Within r2SCAN+rVV10, the Ga (010)/ML BiOCl contact is found to have a vacuum-level shift ΔE_vac upon sheet adsorption of 0.095 eV.